According to GGA-PBEsol, W2MoSi6 (C2/m) (under uniaxial strain of +0.75% in the [100] direction) has a maximum first-shell Si–neighbour separation r_max of 2.636 Å and an average Poisson strain of -0.127 %.
At the GGA-PBE level, orthorhombic PtSi (Pnma) shows a maximum first-shell Si–neighbour separation r_max of 2.890 Å.
According to GGA-PBE, HfTi3Ge2Si6 (P2) ((001) in-plane biaxial strain of -0.75%) has a maximum first-shell Si–neighbour separation r_max of 3.330 Å and a lattice strain Δd/d0 of the (001) planes of 0.242 %.
At the GGA-PBEsol level, SiGe5N8 (Pm) (-2.4% biaxial strain in the (001) plane) shows a maximum first-shell Si–neighbour separation r_max of 1.760 Å and a lattice strain Δd/d0 of the (001) planes of 2.035 %.
According to r²SCAN, GeSi3C3Sn (Cm) ((001) in-plane biaxial strain of +2.25%) has a maximum first-shell Si–neighbour separation r_max of 2.003 Å and a lattice strain Δd/d0 of the (001) planes of -1.259 %.
At the r²SCAN level, GeSi2O6 (C2) ((001) in-plane biaxial strain of -0.5%) shows a maximum first-shell Si–neighbour separation r_max of 1.624 Å and a lattice strain Δd/d0 of the (001) planes of 0.179 %.
According to LDA, PtNiGeSi (Pmn2_1) (under uniaxial strain of +1.5% in the [010] direction) has a maximum first-shell Si–neighbour separation r_max of 2.470 Å and an average Poisson strain of -0.581 %.
At the GGA-PBE level, CoNiGeSi (Pmc2_1) shows a maximum first-shell Si–neighbour separation r_max of 2.739 Å.
According to GGA-PBE, TiSi (Cmmm) has a maximum first-shell Si–neighbour separation r_max of 2.841 Å.
At the GGA-PBEsol level, ordered Ge0.5Si0.5O2 (Cmmm) shows a maximum first-shell Si–neighbour separation r_max of 1.800 Å.
According to GGA-PBE, Ge3Si13 (Cm) (+2% uniaxial strain along [100]) has a maximum first-shell Si–neighbour separation r_max of 2.454 Å and an average Poisson strain of -0.325 %.
According to GGA-PBEsol, ordered Sn0.5Si0.5O2 (Cmmm) ((001) in-plane biaxial strain of -0.75%) has a maximum first-shell Si–neighbour separation r_max of 1.869 Å and a lattice strain Δd/d0 of the (001) planes of 0.514 %.
At the GGA-PBE level, CoPt3Si8 (Cmmm) (-1.5% uniaxial strain along [001]) shows a maximum first-shell Si–neighbour separation r_max of 3.088 Å and an average Poisson strain of 0.541 %.
According to LDA, SnSi5 (C2/m) ((100) in-plane biaxial strain of -1.5%) has a maximum first-shell Si–neighbour separation r_max of 2.561 Å and a lattice strain Δd/d0 of the (100) planes of 0.984 %.
According to GGA-PBE, ordered NiGe0.5Si0.5 (Pmc2_1) (under uniaxial strain of +1% in the [001] direction) has a maximum first-shell Si–neighbour separation r_max of 2.786 Å and an average Poisson strain of -0.306 %.
At the GGA-PBEsol level, ordered Sn0.2Si0.3Ge0.5 (Cm) ((100) in-plane biaxial strain of +2.4%) shows a maximum first-shell Si–neighbour separation r_max of 2.607 Å and a lattice strain Δd/d0 of the (100) planes of -1.291 %.